Crystal  Symmetry  System  Functional  Remark  Result
PbGe₃Si₈  P3m1  -  PET-OMAD-S (machine-learned potential)  metallic, and in good metals electrons carry most of the heat; the lattice part leaves out scattering by electrons, so may be too high  lowest zone-center optical phonon frequency (negative if imaginary) 32.33 cm^-1; orientation-averaged phonon thermal conductivity at 300 K 15.80 W/mK; lattice contribution to the thermal conductivity normal to the c axis at 300 K 20.94 W/mK; c-axis κ_lat at 300 K 5.524 W/mK; mean phonon thermal conductivity κph at 300 K, excluding phonon-isotope scattering 17.46 W/mK
RbK2TlBr4  P2/m  on the lattice of RbK2TlCl4  r2SCAN  -  lowest zone-center optical phonon frequency (negative if imaginary) 19.68 cm^-1; average high-frequency dielectric constant 3.077; isotropically averaged refractive index n(λ → ∞) 1.754
MoSi2-type Au₂Al  -  under biaxial strain of +3% in the (110) plane, other dimensions fixed  PBEsol  -  lowest zone-center optical phonon frequency (negative if imaginary) 61.58 cm^-1
In₄NP₂Sb  P-4m2  -  LDA  -  lowest zone-center optical phonon frequency (negative if imaginary) 35.37 cm^-1
Mg₄PdAg  P4/mmm  -  N12  -  lowest zone-center optical phonon frequency (negative if imaginary) 70.98 cm^-1
As₂S₃  C2/m  -  r2SCAN+D3(BJ)  -  lowest zone-center optical phonon frequency (negative if imaginary) 59.18 cm^-1
Ti₃Ta₃Al₂C₄  P-3m1  -  PBEsol  -  lowest zone-center optical phonon frequency (negative if imaginary) 66.49 cm^-1; ab-plane electron-phonon resistivity at 300 K 33.75 μΩ cm; c-axis ρe-ph at 300 K 166.8 μΩ cm; electron-phonon coupling constant λ 0.642; electron mean free path at 300 K 8.532 nm
Ti₂Pt₂PbSi  R3m  -  PET-OMat-S (machine-learned potential)  -  lowest zone-center optical phonon frequency (negative if imaginary) 73.41 cm^-1
SiHF₃  Cmc2₁  at 6 GPa  r2SCAN+D3(BJ)  -  lowest zone-center optical phonon frequency (negative if imaginary) 89.54 cm^-1
Ga₂Al₂P₃Sb  R3m  [0001]–[1-100] shear strain: +4.5%  r2SCAN  -  lowest zone-center optical phonon frequency (negative if imaginary) 50.34 cm^-1
SrBaBr2  R-3m  -  r2SCAN  -  lowest zone-center optical phonon frequency (negative if imaginary) 29.45 cm^-1
BaCuAlSi₂  I-4m2  +1.6% strain along [001], no Poisson relaxation  PBEsol  -  lowest zone-center optical phonon frequency (negative if imaginary) 38.33 cm^-1